First-principles data

Mo4Nd2TlLiO16 (C2/c, No. 15), V(Tl), Δμ at the growth limit of lowest defect ΔH_f by r2SCAN with HSE06 band edges (remark: further charges may be stable) => formation energy in the 0 charge state with the Fermi level at the valence band maximum 1.69 eV, formation energy in the -1 charge state with the Fermi level at the valence band maximum 2.58 eV
ordered MgTe0.5Se0.5 (P3m1, No. 156), V(Te), Δμ at the growth limit of lowest defect ΔH_f by r2SCAN+rVV10 with HSE06 band edges (remark: further charges may be stable) => formation energy in the +2 charge state with the Fermi level at the valence band maximum -1.14 eV, formation energy in the +1 charge state with the Fermi level at the valence band maximum 0.08 eV, formation energy in the 0 charge state with the Fermi level at the valence band maximum 1.36 eV
defect chalcopyrite HgAl2Se4 (I-4), Si on Al's site, site 2c at 0 0.5 0.25, in the growth that favours it most by r2SCAN with HSE06 band edges => formation energy in the +1 charge state with the Fermi level at the valence band maximum -1.19 eV, formation energy in the 0 charge state with the Fermi level at the valence band maximum 1.20 eV, formation energy in the -1 charge state with the Fermi level at the valence band maximum 4.23 eV
TbSF (P4/nmm, No. 129), Cl(S), Δμ at the growth limit of lowest defect ΔH_f by r2SCAN with HSE06 band edges (remark: Its formation energy is below zero at every Fermi level, so either the crystal takes up this defect in bulk, or a competing phase that would limit it isn't listed) => formation energy in the +1 charge state with the Fermi level at the valence band maximum -2.30 eV, formation energy in the 0 charge state with the Fermi level at the valence band maximum -0.14 eV
skutterudite IrP3, Se(P), Δμ at the growth limit of lowest defect ΔH_f by r2SCAN with HSE06 band edges => formation energy in the +1 charge state with the Fermi level at the valence band maximum 1.23 eV, formation energy in the 0 charge state with the Fermi level at the valence band maximum 1.32 eV, formation energy in the -1 charge state with the Fermi level at the valence band maximum 1.51 eV
Sn2MgO3 (Pnma, No. 62), Al(Mg), Δμ at the growth limit of lowest defect ΔH_f by r2SCAN with HSE06 band edges (remark: further charges may be stable) => formation energy in the +1 charge state with the Fermi level at the valence band maximum 0.06 eV
ordered Cd0.5Zn0.5Se (Cm, No. 8), Sm(Cd), 2a site (0.24, 0, 0.73), most favorable growth conditions for the defect by r2SCAN+rVV10 with HSE06 band edges => formation energy in the +1 charge state with the Fermi level at the valence band maximum 0.04 eV, formation energy in the 0 charge state with the Fermi level at the valence band maximum 1.87 eV
AgLaBaSe2S (Cmcm, No. 63), K(Ba), Δμ at the growth limit of lowest defect ΔH_f by r2SCAN+rVV10 with HSE06 band edges (remark: further charges may be stable) => formation energy in the -1 charge state with the Fermi level at the valence band maximum 1.07 eV
ordered GaAs0.875P0.125 (F-43m, No. 216), O(P), Δμ at the growth limit of lowest defect ΔH_f by r2SCAN with HSE06 band edges => formation energy in the +1 charge state with the Fermi level at the valence band maximum 1.83 eV, formation energy in the 0 charge state with the Fermi level at the valence band maximum 2.56 eV, formation energy in the -1 charge state with the Fermi level at the valence band maximum 3.57 eV
Sr3SbBO3 (P6_3/mmc, No. 194), C(Sb), Δμ at the growth limit of lowest defect ΔH_f by r2SCAN with HSE06 band edges => formation energy in the +2 charge state with the Fermi level at the valence band maximum 3.04 eV, formation energy in the +1 charge state with the Fermi level at the valence band maximum 3.23 eV, formation energy in the 0 charge state with the Fermi level at the valence band maximum 4.19 eV, formation energy in the -1 charge state with the Fermi level at the valence band maximum 5.84 eV
WBi6O12 (R-3, No. 148), V(Bi), Δμ at the growth limit of lowest defect ΔH_f by r2SCAN+rVV10 with HSE06 band edges => formation energy in the +2 charge state with the Fermi level at the valence band maximum 2.37 eV, formation energy in the -3 charge state with the Fermi level at the valence band maximum 6.41 eV
α-NaSbS2, Te(Sb), Δμ at the growth limit of lowest defect ΔH_f by r2SCAN with HSE06 band edges => formation energy in the +1 charge state with the Fermi level at the valence band maximum -0.13 eV, formation energy in the 0 charge state with the Fermi level at the valence band maximum 0.66 eV, formation energy in the -1 charge state with the Fermi level at the valence band maximum 0.99 eV
BaRh2Si9 (C2/c), B on Si's site, site 4e at 0 0.75 0.25, in the growth that favours it most by r2SCAN with HSE06 band edges => formation energy in the 0 charge state with the Fermi level at the valence band maximum 1.03 eV, formation energy in the -1 charge state with the Fermi level at the valence band maximum 1.03 eV
delafossite CuYO2 (R-3m, No. 166), Dy(Y), Δμ at the growth limit of lowest defect ΔH_f by r2SCAN with HSE06 band edges => formation energy in the 0 charge state with the Fermi level at the valence band maximum 0.09 eV, formation energy in the -1 charge state with the Fermi level at the valence band maximum 3.65 eV, formation energy in the -2 charge state with the Fermi level at the valence band maximum 6.76 eV
BaSi6N8 (Imm2, No. 44), V(Ba), Δμ at the growth limit of lowest defect ΔH_f by r2SCAN with HSE06 band edges => formation energy in the -2 charge state with the Fermi level at the valence band maximum 8.45 eV
MgZnTe2 (P-4m2), Te on Zn's site, in the growth that favours it most by r2SCAN+rVV10 with HSE06 band edges (remark: further charges may be stable) => formation energy in the +2 charge state with the Fermi level at the valence band maximum 0.72 eV, formation energy in the +1 charge state with the Fermi level at the valence band maximum 0.96 eV, formation energy in the 0 charge state with the Fermi level at the valence band maximum 1.62 eV, formation energy in the -1 charge state with the Fermi level at the valence band maximum 3.18 eV, formation energy in the -2 charge state with the Fermi level at the valence band maximum 4.73 eV
PrOBr (P4/nmm, No. 129), Zr(Pr), Δμ at the growth limit of lowest defect ΔH_f by r2SCAN+rVV10 with HSE06 band edges => formation energy in the +1 charge state with the Fermi level at the valence band maximum -3.03 eV, formation energy in the 0 charge state with the Fermi level at the valence band maximum 1.01 eV, formation energy in the -1 charge state with the Fermi level at the valence band maximum 6.54 eV
O'-form P2O5, O(i), Δμ at the growth limit of lowest defect ΔH_f by r2SCAN+rVV10 with HSE06 band edges => formation energy in the +1 charge state with the Fermi level at the valence band maximum 1.85 eV, formation energy in the 0 charge state with the Fermi level at the valence band maximum 3.35 eV, formation energy in the -1 charge state with the Fermi level at the valence band maximum 6.50 eV, formation energy in the -2 charge state with the Fermi level at the valence band maximum 9.93 eV
MgGa2SiN4 (I-42m), Ga vacancy, in the growth that favours it most by r2SCAN with HSE06 band edges => formation energy in the +3 charge state with the Fermi level at the valence band maximum 5.09 eV, formation energy in the -2 charge state with the Fermi level at the valence band maximum 11.13 eV, formation energy in the -3 charge state with the Fermi level at the valence band maximum 14.05 eV
Ga4AlSb5 (R3m), Nd on Ga's site, site 3a at 0 0 0.2, in the growth that favours it most by r2SCAN+rVV10 with HSE06 band edges => formation energy in the +2 charge state with the Fermi level at the valence band maximum 3.04 eV, formation energy in the +1 charge state with the Fermi level at the valence band maximum 2.71 eV, formation energy in the 0 charge state with the Fermi level at the valence band maximum 2.44 eV, formation energy in the -1 charge state with the Fermi level at the valence band maximum 3.84 eV, formation energy in the -2 charge state with the Fermi level at the valence band maximum 5.20 eV
Sm2O2CN2 (P-3m1, No. 164), Zr(Sm), Δμ at the growth limit of lowest defect ΔH_f by r2SCAN with HSE06 band edges => formation energy in the +1 charge state with the Fermi level at the valence band maximum -2.00 eV, formation energy in the 0 charge state with the Fermi level at the valence band maximum 2.16 eV, formation energy in the -1 charge state with the Fermi level at the valence band maximum 7.09 eV
MgCa2Li4Si2N6 (C2/m, No. 12), Zn(Li), Δμ at the growth limit of lowest defect ΔH_f by r2SCAN with HSE06 band edges => formation energy in the +1 charge state with the Fermi level at the valence band maximum -1.07 eV, formation energy in the -1 charge state with the Fermi level at the valence band maximum 7.21 eV
AlN, Ni(Al), Δμ at the growth limit of lowest defect ΔH_f by r2SCAN with HSE06 band edges => formation energy in the -3 charge state with the Fermi level at the valence band maximum 16.40 eV
HgBaSe2 (Pmc2_1, No. 26), K(Ba), 2a site (0, 0.39, 0.32), most favorable growth conditions for the defect by r2SCAN+rVV10 with HSE06 band edges => formation energy in the +1 charge state with the Fermi level at the valence band maximum 0.81 eV, formation energy in the 0 charge state with the Fermi level at the valence band maximum 0.76 eV, formation energy in the -1 charge state with the Fermi level at the valence band maximum 0.82 eV
Mg2CdSeS2 (Cmc21), interstitial H, in the growth that favours it most by r2SCAN+rVV10 with HSE06 band edges => formation energy in the +1 charge state with the Fermi level at the valence band maximum 0.01 eV, formation energy in the -1 charge state with the Fermi level at the valence band maximum 4.44 eV
InAs, Sb(In), Δμ at the growth limit of lowest defect ΔH_f by r2SCAN+rVV10 with HSE06 band edges (remark: further charges may be stable) => formation energy in the +2 charge state with the Fermi level at the valence band maximum 0.24 eV, formation energy in the +1 charge state with the Fermi level at the valence band maximum 0.66 eV
AgInSeS (Cc), interstitial H, in the growth that favours it most by r2SCAN+rVV10 with HSE06 band edges => formation energy in the +1 charge state with the Fermi level at the valence band maximum 0.52 eV, formation energy in the 0 charge state with the Fermi level at the valence band maximum 1.72 eV, formation energy in the -1 charge state with the Fermi level at the valence band maximum 3.16 eV
Sn2RuNiNb2 (I-42d, No. 122), V(Sn), Δμ at the growth limit of lowest defect ΔH_f by r2SCAN with HSE06 band edges (remark: further charges may be stable) => formation energy in the +2 charge state with the Fermi level at the valence band maximum 3.69 eV, formation energy in the +1 charge state with the Fermi level at the valence band maximum 3.95 eV, formation energy in the 0 charge state with the Fermi level at the valence band maximum 4.33 eV
Mg3HgTe4 (P-43m), Hg on Mg's site, in the growth that favours it most by r2SCAN+rVV10 with HSE06 band edges => formation energy in the +2 charge state with the Fermi level at the valence band maximum 0.05 eV, formation energy in the 0 charge state with the Fermi level at the valence band maximum 0.03 eV
RhSbP (P2_1/c, No. 14), S(P), Δμ at the growth limit of lowest defect ΔH_f by r2SCAN with HSE06 band edges (remark: further charges may be stable) => formation energy in the +1 charge state with the Fermi level at the valence band maximum 0.20 eV, formation energy in the 0 charge state with the Fermi level at the valence band maximum 0.81 eV
chalcopyrite CdSiSb2, Al(Si), Δμ at the growth limit of lowest defect ΔH_f by r2SCAN+rVV10 with HSE06 band edges => formation energy in the 0 charge state with the Fermi level at the valence band maximum 0.19 eV, formation energy in the -1 charge state with the Fermi level at the valence band maximum 0.21 eV
HgZnSe2 (Pna21), Hg vacancy, in the growth that favours it most by r2SCAN+rVV10 with HSE06 band edges (remark: further charges may be stable) => formation energy in the +4 charge state with the Fermi level at the valence band maximum 2.39 eV, formation energy in the +3 charge state with the Fermi level at the valence band maximum 1.83 eV, formation energy in the +2 charge state with the Fermi level at the valence band maximum 1.43 eV, formation energy in the 0 charge state with the Fermi level at the valence band maximum 1.78 eV, formation energy in the -1 charge state with the Fermi level at the valence band maximum 2.01 eV, formation energy in the -2 charge state with the Fermi level at the valence band maximum 2.45 eV